We ran DFT (PBEsol) on hexagonal InGaO<sub>3</sub> in No. 194 (shear strain of +2.25% between the [0001] and [11-20] directions) and found that its lowest ω<sub>opt</sub>(Γ) (< 0 if imaginary) is 82.53 cm⁻¹, its direction-averaged optical dielectric constant is 4.609 and its long-wavelength refractive index n<sub>∞</sub> averaged over polarisation directions is 2.147.
We ran DFT (PBEsol) on monoclinic HgZnCdSe<sub>3</sub> in No. 9 (uniaxial ε_[010] = +2%, ε<sub>⊥</sub> = 0) and found that its lowest ω<sub>opt</sub>(Γ) (< 0 if imaginary) is 28.72 cm⁻¹.